Crystal, Symmetry, Case, Method, Result
Pd-Ni compound PdNi₃, Cmmm, -1.2% biaxial strain in the (100) plane, DFT-PBE, electronic density of states near the Fermi level (within about 0.2 eV) 1.569 states/eV per atom; degree of spin polarisation around EF -78.40 %; maximum atom-resolved spin moment 0.755 μB
chromium germanide (Cr₃Ge), Pm3̄n, +1% biaxial strain in the (001) plane, DFT-PBEsol, electronic density of states near the Fermi level (within about 0.2 eV) 0.801 states/eV per atom
ZrMoGeSi3, Amm2, -1.5% uniaxial strain along [100], DFT-PBE, electronic density of states near the Fermi level (within about 0.2 eV) 0.394 states/eV per atom
hexagonal Ni₂Si, -, -, DFT-PBE, electronic density of states near the Fermi level (within about 0.2 eV) 0.547 states/eV per atom